compound & space group & functional & hydrostatic pressure coefficient of the energy gap [meV/GPa] & calculated volume deformation potential of the band gap a_V [eV] & calculated slope of the minimum direct gap vs. ln(V/V_0) [eV] & volume scaling exponent of the magnetic moment & bulk modulus of elasticity [GPa] \\
\hline
trigonal BaCaF6Ni & P-31c, trigonal & r²SCAN+U & 10.7 & -0.63 & -0.68 & -0.01 & 59.3 \\